{"compound": "H-terminated Si(100)-(2×1), one H per surface dimer atom", "system": "reaction Si-H* + Hf(OiPr)4 → Si-Hf(OiPr)3* + iPrOH (Hf(OiPr)4 = tetraisopropoxohafnium), 2.36 nm² periodic slab model", "method": "ωB97M-V//r2SCAN+rVV10", "remark": "not checked against measurements", "reaction energy (from the separated reactants to the adsorbed products) [eV]": -0.13, "reaction energy (from the separated reactants to the separated products) [eV]": 0.49, "desorption energy of the gaseous product [eV]": 0.62}